| crystal | space group | case | method | remark | result |
|---|---|---|---|---|---|
| Ar segregated at the Σ9 (221)[1-10] symmetric tilt grain boundary in bcc Mo | - | solute swapped for a Mo atom 1.6 Å from the plane of the boundary, one per 0.89 nm² of boundary area | r2SCAN | this method missed its lab check; the solute relaxes over 1 Å off that site | segregation energy from a substitutional site in bulk Mo (negative if bound) -1.87 eV |
| Si(100)-(2×1) fully terminated by H–Si–Si–OH dimers, all oriented the same way along the row | - | reaction O-H* + O-SiH(NMe2)2* → (O)2SiH(NMe2)* + HNMe2 (later ligand exchange; following O-H* + SiH(NMe2)3 → O-SiH(NMe2)2* + HNMe2; the grafted Si is bonded to one O of the surface), simulation box cross-sectional area: 1.18 nm2 | r²SCAN+rVV10 | - | zero-point correction to the activation barrier 0.03 eV |
| N on Si's site near the interface of pseudomorphic Si0.75Ge0.25 on Si(001) | - | 2.4 Å deep on the Si side of interface 1, 4 Si bonds at the site | HSE06 | one site in one model; this method missed its lab check | transition level above valence band of Si0.75Ge0.25 (+1/0) 0.13 eV; transition level below conduction band of Si0.75Ge0.25 (+1/0) 0.78 eV; transition level above valence band of Si (+1/0) 0.39 eV; transition level below conduction band of Si (+1/0) 0.73 eV; transition level above valence band of Si0.75Ge0.25 (0/-1) 0.62 eV; transition level below conduction band of Si0.75Ge0.25 (0/-1) 0.29 eV |
| aqueous cleavage of the Si-O bond of Si(OH)3-OAs(OH)2 (a cluster model of arsenic-doped oxide) by HF with H3PO4 | - | 3 more waters included explicitly, 1 mol dm⁻³ etchant with its components already associated, proceeds associatively | LC-ωPBE-D3(BJ)/SMD//B3LYP-D4 | this method missed its lab check | Gibbs energy barrier at 25 °C (largest rise from the reactants or any minimum reached first) 51.0 kJ/mol; log10 of the Eyring rate per bond in s⁻¹ (25 °C, 1 mol/L of preassociated etchant) 3.9 |
| TaC | No. 225 | vacancy-mediated migration of bismuth, occupying the Ta lattice site, associated with a missing Ta atom | r2SCAN | - | Bader charge of Bi (in the lowest state) 1.47 e; magnetic moment of Bi (in the lowest state) 0 μB; relaxation volume (in the lowest state) 7.9 Å³; shortest Bi-C distance (in the lowest state) 2.25 Å |
| MgO | - | gallium substituting for magnesium, spin magnetic moments of 1 and 0 μB in charge states 0 and -1, respectively | DD-r²SCAN | one charge is never the lowest (negative U) | transition level above valence band (0/-1) 6.76 eV; transition level below conduction band (0/-1) 1.87 eV |
| near-interfacial V_O in an amorphous Al2O3/SiO2 bilayer, both layers amorphous | - | 6.1 Å into the amorphous SiO2 from interface 1, total charge 0, reaction: among the atoms of Si-Si + HF, a step that breaks F-H and forms Si-H and Si-F | r²SCAN + transition-state theory with a kT/h prefactor | one path at one site in one model; a more direct path may be much lower; may include a change elsewhere in the stack; not checked against measurements | log10 of the zero-point-corrected reverse rate per second (at 125 °C) -40.9; log10 of the zero-point-corrected reverse rate per second (at 400 °C) -18.7 |
| amorphous In-Ga-Zn oxide (In:Ga:Zn = 3:2:1) | - | Zn atom (bonded to 4 O and 1 H; to 5 O without the defect; 2.24 Å from the defect) at an O vacancy with one H 2.0 Å away (charge -1; as H on metal; the missing O was bonded to 3 In and 1 Ga; the metals nearest to the vacant site are Ga at 1.8 Å, In at 1.8 Å, In at 2.2 Å, In at 2.4 Å and Ga at 3.8 Å) | LAK on r²SCAN geometries | such values missed their lab check; a learned potential made the glass; it may ionize in a larger cell; metals trap two of the electrons, and in HSE06 such forms are almost never as stable as charge +1 | quadrupole coupling C_Q of ⁶⁷Zn -25.0 MHz |
| gaseous Cr(CO)4(NH3)⁺ | - | quartet, cation of: amminetetracarbonylchromium | ωB97X-D3(BJ) | a ground state's spin is unsure | Cr-C distance (center to ligand) 2.026 Å; Cr-N distance 2.213 Å; smallest C-Cr-C angle 88 degrees; largest C-Cr-C angle 161 degrees; smallest C-Cr-N angle 99 degrees; largest C-Cr-N angle 100 degrees |
| wurtzite-type AlN(0001) capacitor with Ti-terminated TiN(111) electrodes at zero bias | - | 8 cation planes thick, rock-salt TiN strained to fit the film, abrupt single-domain model, with 1/3 N removed for each outermost cation at its top interface, polarized away from the top interface | RPBE on r²SCAN+rVV10 geometries | not checked against measurements; sensitive to spin in the reference capacitor | shift of the top interface's electron barrier from the stoichiometric interface's -0.91 eV |
| free-standing rutile (P42/mnm) SnO2(110) slab with 6 cation layers | - | 1 Ge (on Sn) per 43 Å² 2×1 cell, clean faces, dopants in the first cation layer | LDA on r²SCAN+rVV10 geometries | not checked against measurements | solution energy (taking up rutile GeO2 and giving off rutile SnO2) 0.519 eV per Ge; change on doping in the vacuum-level step (face near the dopants minus far face) 0.21 eV |
| elementary step Si2H6* → SiH3SiH2* + H* on the Si termination of Mo3Si(110) at 7.4 nm⁻² Br precoverage | - | slab area 1.35 × 10⁻¹⁴ cm² per cell | optB88-vdW//rev-vdW-DF2 | the same calculation in rev-vdW-DF2 missed its lab check on clean surfaces' barriers; the layer rearranges into a higher form than its reference, and a lower one may exist; it binds differently on the clean surface | energy of the transition state less that on the clean surface, both relative to the gas 1.95 eV |
| corundum (Al2O3) | - | oxygen–lanthanum defect pair (O_i–La_Al), q = 0 | r2SCAN | - | Bader charge of O (one atom 3.6 Å from the defect's centre) -1.67 e; Bader charge of O (one atom 4.0 Å from the defect's centre) -1.66 e |
| SiH3N(CH3)2(ads) on (Ni,Si)-terminated NiSi(111) with PF3(ads) already present at 2.6 nm⁻² | - | slab area 1.16 × 10⁻¹⁴ cm² per cell | RPBE//rev-vdW-DF2 | the same calculation in rev-vdW-DF2 missed its lab check on clean surfaces; the layer rearranges into a higher form than its reference, and a lower one may exist; an adsorbed state may be short-lived; it may split as it lands; it binds differently on the clean surface | change in adsorption energy from the clean surface (positive if weaker) 0.49 eV |
| layered hexagonal (held flat) Zn0.67Mg0.33O with S on 8.33% of the anion sites | - | cell and ions relaxed to zero stress, single Zn32Mg16O44S4 SQS cell | r2SCAN | not checked against measurements | lattice constant a 3.481 Å; lattice constant c 4.512 Å |
| β-Ga2O3 | - | oxygen–zirconium defect pair (O_i–Zr_Ga), charge 0, spin 1/2, on the Ga site with 6 O at a mean 2.00 Å, about C1 symmetry, nucleus: O with 2 Ga at 1.86 to 1.92 Å, 1 O at 2.05 Å and 1 Zr at 2.06 Å, 2.05 Å from the atom with the most spin | PBEsol on HSE06 geometries | this charge is never the stable one | isotropic ¹⁷O hyperfine coupling a -34.6 MHz; axial ¹⁷O hyperfine coupling b (A∥ = a + 2b) -46.5 MHz; quadrupole coupling eQVzz/h of ¹⁷O -2.46 MHz; net spin on the atom (in its Voronoi cell) 0.271 electrons |
| MoP | No. 187 | free-standing (0001) slab, 3.02 nm thick,, 19 atomic planes, Mo termination on each side, ordered N adsorption on the top surface at 5.5 atoms nm⁻², [11-20] transport at 300 K, from projections onto atom-centered spheres | r2SCAN | - | share of the ballistic conductance (layer 12 from the top, P) 0.5 %; share of the ballistic conductance (layer 13 from the top, Mo) 8.4 %; share of the ballistic conductance (layer 14 from the top, P) 0.5 %; share of the ballistic conductance (layer 15 from the top, Mo) 8.9 %; share of the ballistic conductance (layer 16 from the top, P) 0.5 %; share of the ballistic conductance (layer 17 from the top, Mo) 12.3 % |
| amorphous SiO2 with 4.1 F atoms/nm² | - | N atom (bonded to 2 C and Hf, and to Si of the surface) of intact adsorbed Hf(NEtMe)4, θ = 0.69 nm⁻² | HSE06 ΔSCF on r²SCAN+rVV10 geometries | not checked against measurements; one small patch, and a learned potential made the glass; the surface is metastable, as it has a lower form | core-level N 1s binding-energy shift (relative to N bonded to 2 C and Hf in gaseous Hf(NEtMe)4) 2.05 eV |
| 2H-MoTe2:Re (P63/mmc, [Re] = 4.1×10²⁰ cm⁻³, 3.12% of Mo sites) | - | bulk van der Waals crystal, ordered neutral dopants, lattice fixed at undoped-host r2SCAN+rVV10 values, mm2 (C2v) site, without spin-orbit coupling | LAK on r²SCAN+rVV10 geometries | not checked against measurements; another form is close in energy, and other methods may prefer it | magnetic moment per dopant 1 μB; magnetic moment on Re 0.71 μB; magnetic moment on Re's neighbors -0.05 μB |
| monoclinic ZrO2 | P21/c | N on O's site next to Nb on Zr's site, charge +1, spin 1/2, on the O site with 3 Zr at a mean 2.09 Å, about C1 symmetry, nucleus: N with 1 Nb at 2.02 Å and 2 Zr at 2.19 to 2.25 Å, part of the defect and with the most spin | HSE06 | this charge is never the stable one | net p spin on the atom (in its PAW sphere) 0.519 electrons |
| cubic BN | - | vacancy–silicon defect pair (V_N–Si_B), q = -1, S = 1/2, approximately C1 symmetry | PBEsol on HSE06 geometries | - | net spin on all the B atoms 0.58 electrons; net spin on all the N atoms 0.23 electrons; net spin on all the Si atoms 0.19 electrons |
| Ru occupying a Ni site at the coincidence-site-lattice Σ5 (210)[001] symmetric tilt boundary in fluorite NiSi2 | - | 1 solute atom per 1.30 nm² | PBEsol | not checked against measurements; the cut leaves faces that lie above the crystal's plain ones | Rice-Wang change in the work of separation per solute atom (negative if embrittling) (solute at its most stable site on either fracture surface) 0.62 eV |
| the aqueous cleavage of the Si-Si bond of SiH(OSiH3)(SiH3)-SiH3 (a cluster model of silicon's native oxide) by OH⁻ with N(CH3)4⁺ | - | 3 further explicit waters, etchant at 1 mol/L, its parts already together, associative path | ωB97M-V/C-PCM//B3LYP-D4 | this method missed its lab check; rough, as its top isn't a saddle | Gibbs energy barrier at 25 °C (largest rise from the reactants or any minimum reached first) 31.0 kJ/mol; log10 of the Eyring rate per bond in s⁻¹ (25 °C, 1 mol/L of preassociated etchant) 7.4 |
| m-HfO2 | - | titanium–lutetium defect pair (Ti_Hf–Lu_Hf), q = -1 | r2SCAN | such values missed their lab check | initial-state O 1s binding-energy shift from the perfect crystal (one atom 3.0 Å from the defect's centre, the higher in value of 2 sorts there) -0.30 eV; initial-state O 1s binding-energy shift from the perfect crystal (one atom 3.1 Å from the defect's centre) -0.46 eV; initial-state O 1s binding-energy shift from the perfect crystal (one atom 3.2 Å from the defect's centre) -0.17 eV; initial-state O 1s binding-energy shift from the perfect crystal (one atom 3.6 Å from the defect's centre) -0.17 eV; initial-state O 1s binding-energy shift from the perfect crystal (one atom 3.8 Å from the defect's centre) -0.36 eV; initial-state O 1s binding-energy shift from the perfect crystal (one atom 4.1 Å from the defect's centre, the lower in value of 2 sorts there) -0.40 eV |